First-principles data

Q: What does r²SCAN give for Na on In's site in bixbyite In2O3 (Ia-3) (C2-symmetric In site, charge -2)?
A: The Na displacement from the ideal lattice site is 0.01 Å.